Computed values

[r2SCAN+D3(BJ)-ATM] Cs4HBr3 [Cmmm], neutral H interstitial, 32-atom cell: total magnetic moment per cell = 1 μB, maximum local spin moment = 0.025 μB